DFT results

With r2SCAN+D4, we obtain for Zn3STeSe (Cc) (remark: doubtful: it includes the strain energy of another functional's geometry) an E_mix (ref. Zn3SSe2 and Zn3STe2, both Cc) of 8.959 meV per atom.